Formula  System  Functional  Remark  Solute segregation energy, referenced to a substitutional site in bulk Ir (negative values favour segregation) [eV]
Al-doped Ir Σ5 (210)[001] symmetric tilt grain boundary (fcc)  solute replacing Ir at 3.7 Å from the GB plane, coverage of 1 atom per 0.83 nm²  r²SCAN  this method missed its lab check  -0.03